DFT results

Q: What does mBEEF give for Pt substituting for Ir in MgIrP (P21/c) (12.5% Pt)?
A: The density of states within about 0.4 eV of the Fermi level is 0.218 states/eV per atom.

Task: estimate the r2SCAN+D3(BJ)-ATM result for Zr4InGe (P4/mcc).
Answer: density of states within about 0.4 eV of the Fermi level 0.827 states/eV per atom

Task: estimate the HSE06 result for neutral interstitial H in monoclinic YZr5N6 (#12) (36-atom supercell).
Answer: density of states within about 0.4 eV of the Fermi level 0.255 states/eV per atom

Task: estimate the LDA result for monoclinic W6Si3C2N (#3).
Answer: density of states within about 0.4 eV of the Fermi level 0.475 states/eV per atom

Q: What does PBEsol give for neutral Ga on the Ag site in rhombohedral LaAu4AgGa2 (#166) (32-atom supercell)?
A: The density of states within about 0.4 eV of the Fermi level is 0.368 states/eV per atom.

Task: estimate the HSE06 result for Zr substituting for Nb in tetragonal Nb2Ni (#140) (site fraction 1/16).
Answer: density of states within about 0.4 eV of the Fermi level 0.790 states/eV per atom

Q: What does HLE17 give for cubic VMn2As (#225)?
A: The density of states within about 0.4 eV of the Fermi level is 0.354 states/eV per atom.

Q: What does PBEsol give for monoclinic Sc3GeTe2 (#15)?
A: The density of states within about 0.4 eV of the Fermi level is 0.399 states/eV per atom, the shear modulus (Hill average) is 44.46 GPa, the Young's modulus (Hill average) is 110.8 GPa, the Poisson's ratio (Hill average) is 0.246, the longitudinal speed of sound in a polycrystal is 4.877 km/s and the transverse speed of sound in a polycrystal is 2.830 km/s.

Task: estimate the r2SCAN result for tetragonal Ti2MoBi (#123).
Answer: density of states within about 0.4 eV of the Fermi level 0.669 states/eV per atom

Task: estimate the TM result for a neutral In-site vacancy (next to 6 Ag and 2 In) in monoclinic Sr3Ag8In3 (#12) (28-atom supercell).
Answer: density of states within about 0.4 eV of the Fermi level 0.449 states/eV per atom

Q: What does rev-vdW-DF2 give for neutral Pd on the Sb site in trigonal PdPtSb2 (#164) (36-atom supercell)?
A: The density of states within about 0.4 eV of the Fermi level is 0.509 states/eV per atom.

Task: estimate the PBEsol result for a sheet of Ti2SiAsTe2.
Answer: density of states within about 0.4 eV of the Fermi level 0.364 states/eV per atom

Task: estimate the r2SCAN+rVV10 result for orthorhombic MoCoGe4 (#26).
Answer: density of states within about 0.4 eV of the Fermi level 0.382 states/eV per atom

Q: What does HSE06 give for a neutral Si-site vacancy (site 2 of 2) in orthorhombic Sn3Si2 (#74) (30-atom supercell)?
A: The density of states within about 0.4 eV of the Fermi level is 0.225 states/eV per atom.

Task: estimate the PBEsol result for Ge substituting for Ga in trigonal Ta10Ga6N (#162) (site fraction 1/12) (remark: doubtful: the average over energy may be far from the value at the Fermi level itself, and can even change the other way).
Answer: density of states within about 0.4 eV of the Fermi level 0.378 states/eV per atom

Q: What does TM give for trigonal Mo7CrN8 (#156)?
A: The density of states within about 0.4 eV of the Fermi level is 0.410 states/eV per atom.